Simulation summary

Q: What does r2SCAN + SOC give for kesterite-type copper zinc germanium sulfide (remark: The undoped crystal's own electrons and holes change the coefficient by 10 μV/K or more up to 10¹⁸ per cm³ at 900 K, and the second set's often at heavier doping and lower temperature too. Those values hang on the gap, and on giving electrons and holes the same relaxation time. r2SCAN usually makes a gap too narrow. HSE06 gives these bands a gap of 1.91 eV)?
A: The intrinsic carrier concentration ni at T = 600 K is 2.4e+15 per cm³ and the intrinsic carrier concentration ni at T = 900 K is 1.8e+17 per cm³.

Q: What does r2SCAN meta-GGA give for monoclinic Ba2Zn2As2O (space group C2/m)?
A: The wavenumber ν̃ of the most intense IR line is 390 cm⁻¹, the integrated molar absorption coefficient of the strongest IR band is 1249 km/mol, the total infrared intensity is 3694 km/mol and the highest LO frequency of the IR-active modes is 460 cm⁻¹.

Q: What does r2SCAN+rVV10 give for WMoTe3Se (space group P3m1) (at 300 K)?
A: The κL along a in a single 100 nm grain is 14 W m-1 K-1, the lattice contribution to the thermal conductivity along b within one grain of size 100 nm is 14 W m-1 K-1 and the lattice contribution to the thermal conductivity along c within one grain of size 100 nm is 0.33 W m-1 K-1.

Q: What does r2SCAN meta-GGA give for monoclinic ScGa7N8 (space group Cm)?
A: The electronic dielectric constant is 5.61, the lattice contribution to the permittivity ε_latt is 4.85, the refractive index (RI) is 2.37, the birefringence is 0.028, the reflectivity below the band gap is 0.165 and the clamped-ion polarisability is 27.2 Å³ per formula unit.